C$_{12}$H$_8$Br$_2$O (Ccc2) was studied in r2SCAN+rVV10, where its closest C–H contact distance equals 1.08 angstrom, its closest C–O contact distance equals 1.38 angstrom, its closest C–C contact distance equals 1.39 angstrom and its closest C–Br contact distance equals 1.90 angstrom. Within r2SCAN+U, LaBi$_4$Fe$_5$O$_{15}$ (P1) is found to have a formation energy relative to the convex hull of 9 meV per atom, a mass per unit volume of 7.98 g/cc and a formation energy per atom including spin-orbit coupling of -1.715 eV per atom. Experimentally, Bi0.8La0.2FeO3 (alloy) has a density of 8.06 g/cm³ (ceramic, X-ray density, nominal composition, minor impurity phases present, X-ray diffraction).